Computed values

| compound | space group | system | theory | remark | result |
|---|---|---|---|---|---|
| Co5Ag3 | P1 | Mg substituting for Ag (next to 6 Ag and 6 Co), 1 in 12 | r²SCAN | doubtful: it includes the strain energy of another functional's geometry | energy of substitution -1.0 eV |
| InGaAlSb3 | Amm2 | - | PET-OMat-S (machine-learned potential) | - | minimum optical phonon frequency ω_min at the Γ point (imaginary modes negative) 13.64 cm⁻¹ |